Crystal  Space group  Functional  Remark  Highest optical phonon frequency at Γ [1/cm]
CdCa$_{2}$Te$_{3}$  No. 71  PET-OMAD-S (machine-learned potential)  without LO-TO splitting  181